Computed values

At the r²SCAN level, RbKTeO3 (P321) shows an ab-plane effective electron mass of 1.1 m₀ and an electron m* (∥ c) of 2.5 m₀.
At the r²SCAN level, Sn-119 Moessbauer spectrometry of Ca₃Ag₄Sn₄ (Immm) shows a mean isomer shift δ with respect to CaSnO₃ or SnO₂ of 1.94 mm/s.
According to r2SCAN+rVV10, C20H34N2NiO4P2S4 (P-1) has a Vzz(N) of -6.23 ×10²¹ V/m², an EFG asymmetry (N) of 0.12, a N NQCC (absolute value) of 3.08 MHz, a highest zero-field quadrupole resonance frequency of the N nuclei of 2.40 MHz, a Vzz(Ni) of -3.56 ×10²¹ V/m² and an EFG asymmetry (Ni) of 0.38.
According to r²SCAN, Zr6FeAl2 (P-62m) has a zirconium 4d occupation number per atom of 3.1, an occupied Zr 4d band centre relative to EF of -1.47 eV, an iron 3d occupation number per atom of 6.9, an occupied Fe 3d band centre relative to EF of -1.97 eV, an aluminum 3p occupation number per atom of 2.4 and an occupied Al 3p band centre relative to EF of -1.95 eV.